Simulation summary

When InLiSe4Zn2 (space group I-42m, no. 121) is calculated with HSE06, the minimum optical phonon frequency ω_min at the Γ point (imaginary modes negative) is 69.73 cm⁻¹.
We ran HSE06 on BeCd4S5 (space group I-4m2, no. 119) (remark: without LO-TO splitting) and found that its top zone-centre optical mode is 513 cm⁻¹.